Calculated properties

r2SCAN run on BaCa2Ga (space group Cmcm) finished: saturation magnetic polarisation J_s = 0.073 T, spin polarization at the Fermi level = 52 %
r²SCAN+rVV10 run on PuBr3F (space group P1, triclinic) finished: saturation magnetic polarisation J_s = 0.30 T
r2SCAN run on NaSrAmWO6 (space group Cm) finished: saturation magnetic polarisation J_s = 0.52 T
r²SCAN+U run on In3CeBr6 (space group P21/c, monoclinic) finished: saturation magnetic polarisation J_s = 0.031 T
r2SCAN run on Tl2Pb2NpO6 (space group C2/m) finished: saturation magnetic polarisation J_s = 0.052 T
r2SCAN run on AuCa3Sr (space group Pm-3m, cubic) finished: saturation magnetic polarisation J_s = 0.002 T, spin polarization at the Fermi level = 5 %
r2SCAN run on PtCr3P4 (space group Pm, monoclinic) finished: saturation magnetic polarisation J_s = 0.38 T, spin polarization at the Fermi level = 32 %
r²SCAN+U run on CrSr2F6 (space group P42/mnm, tetragonal) finished: saturation magnetic polarisation J_s = 0.31 T
r²SCAN+U run on RbPuBr3 (space group Pnma) finished: saturation magnetic polarisation J_s = 0.40 T
r2SCAN run on PdRhNi2 (space group Pmmm, orthorhombic) finished: saturation magnetic polarisation J_s = 0.70 T, spin polarization at the Fermi level = -57 %
r²SCAN+U run on orthorhombic CoEuO3 finished: saturation magnetic polarisation J_s = 1.32 T
r2SCAN run on WNi6Rh (space group I4/mmm) finished: saturation magnetic polarisation J_s = 0.29 T, spin polarization at the Fermi level = -43 %
r2SCAN run on NiCo4Hf (space group F-43m, cubic) finished: saturation magnetic polarisation J_s = 1.03 T, spin polarization at the Fermi level = -64 %
r2SCAN run on TaYbCa2O6 (space group Pc, monoclinic) finished: saturation magnetic polarisation J_s = 0.090 T
r2SCAN run on PtNi (space group Cmcm, orthorhombic) finished: saturation magnetic polarisation J_s = 0.59 T, spin polarization at the Fermi level = -72 %; vs experimental value: PtNi (disordered, Fm-3m): saturation moment per atom = 0.25 μB (disordered, vibrating sample magnetometer)
r²SCAN+U run on Pu2NaCs3I9 (space group C2/m, monoclinic) finished: saturation magnetic polarisation J_s = 0.17 T, spin polarization at the Fermi level = 100 %